Compound, Symmetry, System, Functional, Remark, Result, lab value
Hg2BeTe3, "Cm, #8", "Bi incorporated on the Hg sublattice (BiHg), sublattice concentration 1/12", DFT-HSE06, -, computed widest band gap in the vicinity of the Fermi level 1.155 eV; computed occupied-unoccupied gap 0.000 eV, -
NaRbS, "P4/nmm, #129", -, N12, -, computed widest band gap in the vicinity of the Fermi level 2.448 eV; computed occupied-unoccupied gap 2.448 eV, -
Na5WNO4, Cmc21, "C substituting for N, 1 in 4", DFT-HSE06, -, computed widest band gap in the vicinity of the Fermi level 1.963 eV; computed occupied-unoccupied gap 1.257 eV; total magnetic moment per cell 1 Bohr magnetons; largest on-site spin moment 0.401 Bohr magnetons, -
chalcopyrite GaCuS2, "I-42d, #122", "Pb incorporated on the Ga sublattice (PbGa), sublattice concentration 1/8", DFT-HSE06, "doubtful: a missing or small moment may come from starting with too little spin, or none", computed widest band gap in the vicinity of the Fermi level 1.156 eV; computed occupied-unoccupied gap 0.000 eV, undoped GaCuS2 (I-42d): band gap = 2.4 eV